DFT results

| compound | symmetry | case | experimental value | theory | remark | result |
|---|---|---|---|---|---|---|
| calcium metasilicate(001) slab | P2_12_12_1, No. 19 | - | - | r2SCAN | - | semilocal electron affinity 1.04 eV; semilocal ionisation energy 6.65 eV |
| intermetallic La5Ni2Al3(110) slab | Cmcm, No. 63 | - | - | the study of adsorption in HSE06 (starting from r2SCAN's structures) | - | adsorption energy of H by HSE06 -0.828 eV; adsorption energy of CO by HSE06 -2.98 eV; adsorption energy of H less that of CO by HSE06 2.15 eV |
| Ni6InTe2 | I4mm | - | - | r2SCAN | - | shear modulus 52 GPa; Young's modulus 137 GPa |
| Li3FeCr2O6 (lithium iron chromium oxide) | C2/m, No. 12 | - | - | r2SCAN+U | - | volume 8.9 Å³/atom |
| Nb2IrS7 (niobium iridium sulfide) | C2/m, No. 12 | - | - | r2SCAN+D4 | - | volume 18.8 Å³/atom |
| K2Ag2ZrSe4 (potassium silver zirconium selenide) | C222, No. 21 | - | - | r2SCAN+rVV10 | - | energy of formation -1.09 eV/atom |
| CrZr2O6 (chromium zirconium oxide) | P-1, No. 2 | - | - | r2SCAN+U+rVV10 | - | density 6.36 g/cm³; energy above competing phases 161 meV/atom |
| Sr16Co7GeTe8O48 | P-1, No. 2 | - | - | r2SCAN+U | the magnetic order is undecided | net moment 0.04 μB/atom |
| TaFeAs | Pnma | - | - | r2SCAN | - | density 12.39 g/cm³; energy above competing phases 160 meV/atom; states at Fermi level 0.54 per eV per atom |
| Nb5Se2S2 | C2/m | (20-1) surface | - | r2SCAN | - | surface energy 0.80 J/m2 |
| intermetallic FeCo4 | R-3m, No. 166 | - | Fe0.2Co0.8 (alloy): saturation moment per atom = 1.95 μB | r2SCAN | - | largest atomic moment 2.98 μB; magnetisation 2.20 T; size of the spin polarisation at Fermi level 64 %; lead of parallel spins over the best other order 231 meV per magnetic atom |
| ScCuGe (scandium copper germanide) | P-62m, No. 189 | - | - | r2SCAN | - | elongation of the equilibrium shape 1; flatness of the equilibrium shape 1; share of the equilibrium shape on its main form of face 47 %; mean surface energy of the equilibrium shape 1.543 J/m²; formation energy of a 5 nm particle -0.511 eV per atom; sphericity of the equilibrium shape 0.95 |
| YBi15O24 (yttrium bismuth oxide) | Pm, No. 6 | - | - | DD-RSH-CAM with spin-orbit coupling | - | calculated band gap 3.06 eV |
| intermetallic Cu7Ag | P4/mmm, No. 123 | neutral vacant Cu site | - | r2SCAN | - | change of the net moment by a vacancy 0.00 μB |
| intermetallic BaCu4Al8 | I4/mmm, No. 139 | - | - | r2SCAN+rVV10 | - | elongation of the equilibrium shape 1.06; flatness of the equilibrium shape 1; share of the equilibrium shape on its main form of face 32 %; mean surface energy of the equilibrium shape 1.17 J/m²; formation energy of a 5 nm particle -0.064 eV per atom; sphericity of the equilibrium shape 0.96 |
| Li3MnCr2O6 | P-1 | - | - | HSE06 | - | calculated least direct gap 3.52 eV |
| InSbS | C2/m | - | - | r2SCAN+rVV10 | - | net moment 0.00 μB/atom |
| defect chalcopyrite manganese thiogallate | - | - | - | r2SCAN+rVV10 | - | largest atomic moment 4.18 μB; magnetisation 0.00 T; lead of parallel spins over the best other order -8 meV per magnetic atom |
| intermetallic BaIrIn4 | Pmma, No. 51 | - | - | r2SCAN | - | shear modulus 32 GPa; Young's modulus 80 GPa |
| NiAs-type FeSb | P63/mmc | - | - | r2SCAN | - | largest atomic moment 2.54 μB; magnetisation 0.00 T; size of the spin polarisation at Fermi level 0.00 %; lead of parallel spins over the best other order -136 meV per magnetic atom |
| Li3Ni4SbO8 | C2/m, No. 12 | - | - | r2SCAN+rVV10 | - | volume 9.2 Å³/atom |
| Cr8ZrTi7F48 (chromium zirconium titanium fluoride) | I4/mmm, No. 139 | - | - | r2SCAN+U | - | calculated band gap 0.40 eV |
| LiSb2Te4 | R-3m, No. 166 | - | - | r2SCAN+D4 | - | barrier to sliding 1.42 meV/Å²; barrier to sliding, at the harder gap if there are two 1.42 meV/Å² |
| intermetallic KPd3Hg2 | P6/mmm, No. 191 | - | - | r2SCAN | - | energy of formation -0.27 eV/atom |
| intermetallic Mg2Pt3In | P4/mmm, No. 123 | - | - | r2SCAN+rVV10 | - | density 12.95 g/cm³; energy above competing phases 45 meV/atom; cohesive energy 4.85 eV/atom; states at Fermi level 0.23 per eV per atom |
| Ag2WSe4 (silver tungsten selenide) | I-42m, No. 121 | - | - | r2SCAN+rVV10 | - | energy of formation -0.23 eV/atom |
| Pb2GeS4 | P2_1/c, No. 14 | - | - | r2SCAN | - | density 5.49 g/cm³; energy above competing phases -8 meV/atom; cohesive energy 3.62 eV/atom |
| AgZn2BO4 | I-42m, No. 121 | - | - | evGW0 | - | calculated band gap 2.76 eV |
| Cu6ZrO8 (copper zirconium oxide) | Fm-3m, No. 225 | - | - | r2SCAN | - | density 5.17 g/cm³; energy above competing phases 61 meV/atom; cohesive energy 4.76 eV/atom |
| AgIn7Te4Se16 | I-4 | - | - | r2SCAN+rVV10 | - | density 5.67 g/cm³; energy above competing phases 50 meV/atom; cohesive energy 3.07 eV/atom; states at Fermi level 0.31 per eV per atom |
| monoclinic strontium iron tungstate | - | - | - | r2SCAN+U | - | shear modulus 52 GPa; Young's modulus 140 GPa |
| rock-salt lanthanum monotelluride | Fm-3m, No. 225 | - | - | r2SCAN | - | shear modulus 23 GPa; Young's modulus 62 GPa |